At the rev-vdW-DF2 level, TeAsI [P3m1] shows a minimum optical phonon frequency ω<sub>min</sub> at the Γ point (imaginary modes negative) of 69.62 cm⁻¹.